Within DFT (r2SCAN), NiMoB2 [Pnma] is found to have an elastic shear modulus of 161 GPa and a modulus of elasticity in tension of 405 GPa.

Within DFT (r2SCAN), SnIn2CdAs4 [I-42m] is found to have an elastic shear modulus of 27 GPa and a modulus of elasticity in tension of 70 GPa.

FeB2O4 [P-1] was studied in r2SCAN+U, where its elastic shear modulus equals 88 GPa and its modulus of elasticity in tension equals 226 GPa.

GaAuMg [P-62m] was studied in DFT (r2SCAN), where its elastic shear modulus equals 36 GPa and its modulus of elasticity in tension equals 95 GPa.

Within DFT (r2SCAN), Mg2AgF5 [Cmcm] is found to have an elastic shear modulus of 30 GPa and a modulus of elasticity in tension of 80 GPa.

Within r2SCAN+D4, beta-As2Te3 [R-3m] is found to have an elastic shear modulus of 21 GPa and a modulus of elasticity in tension of 52 GPa.

Within DFT (r2SCAN), Li8GeO6 [P6_3cm] is found to have an elastic shear modulus of 57 GPa and a modulus of elasticity in tension of 138 GPa.

kotulskite (PdTe) was studied in DFT (r2SCAN), where its elastic shear modulus equals 20 GPa and its modulus of elasticity in tension equals 56 GPa.

Within DFT (r2SCAN), Nb3C [Pmmn] is found to have an elastic shear modulus of 91 GPa and a modulus of elasticity in tension of 238 GPa.

AlRbP [C2/m] was studied in r2SCAN+rVV10, where its elastic shear modulus equals 24 GPa and its modulus of elasticity in tension equals 58 GPa.

Within r2SCAN+U, PbNiB2O6 [R-3] is found to have an elastic shear modulus of 76 GPa and a modulus of elasticity in tension of 196 GPa.

GdLiCl4 [I4_1/a] was studied in r2SCAN+rVV10, where its elastic shear modulus equals 11 GPa and its modulus of elasticity in tension equals 32 GPa.

PtSnSe [P213] was studied in r2SCAN+rVV10, where its elastic shear modulus equals 63 GPa and its modulus of elasticity in tension equals 161 GPa.

Within DFT (r2SCAN), Y3Bi2Te [Immm] is found to have an elastic shear modulus of 36 GPa and a modulus of elasticity in tension of 91 GPa.

Ca2K3Cl7 [Cmc2_1] was studied in DFT (r2SCAN), where its elastic shear modulus equals 8.9 GPa and its modulus of elasticity in tension equals 23.5 GPa.

Pt6AuZn5 [Immm] was studied in DFT (r2SCAN), where its elastic shear modulus equals 62 GPa and its modulus of elasticity in tension equals 167 GPa.

Within r2SCAN+rVV10, YPS [Pnma] is found to have an elastic shear modulus of 58 GPa and a modulus of elasticity in tension of 144 GPa.

kesterite-type SnMgCu2Se4 was studied in r2SCAN+rVV10, where its elastic shear modulus equals 22 GPa and its modulus of elasticity in tension equals 59 GPa.

Bi4Zn2Sr3 [C2/m] was studied in DFT (r2SCAN), where its elastic shear modulus equals 19 GPa and its modulus of elasticity in tension equals 47 GPa.

Within r2SCAN+rVV10, In7Cs2Sb [P-4m2] is found to have an elastic shear modulus of 13 GPa and a modulus of elasticity in tension of 34 GPa.

Within DFT (r2SCAN), type-I clathrate Ba4Si23 is found to have an elastic shear modulus of 44 GPa and a modulus of elasticity in tension of 111 GPa.

ReW3Ta6 [P2_1/m] was studied in DFT (r2SCAN), where its elastic shear modulus equals 75 GPa and its modulus of elasticity in tension equals 206 GPa.

VLiO3 [R-3] was studied in DFT (r2SCAN), where its elastic shear modulus equals 56 GPa and its modulus of elasticity in tension equals 141 GPa.

ordered CdTe0.8S0.2 [R3m] was studied in r2SCAN+rVV10, where its elastic shear modulus equals 14 GPa and its modulus of elasticity in tension equals 37 GPa.